First-principles data

HSE06 gives the (0001) surface of K3P (space group P63/mmc) (10.1 Å film) an E_vac − E_CBM of 1.66 eV.